First-principles data

At the DFT-HSE06 level, the P_N-N_i complex in wurtzite gallium(III) nitride (space group P6_3mc) (charge 0, spin 1/2, about Cs symmetry, nucleus: Ga with 4 N at 1.91 to 1.96 Å, 4.7 Å from the atom with the most spin, mean of 2 alike) shows a ⁶⁹Ga quadrupolar coupling constant CQ of 8.03 MHz, a quadrupolar asymmetry parameter ηQ of 0.74, a spin-up minus spin-down electron count in the atom's Voronoi cell of 0.004 electrons, a s contribution to the site's PAW-sphere spin magnetisation of 0.001 electrons and a local p-channel spin population (PAW-sphere projection) of 0.003 electrons.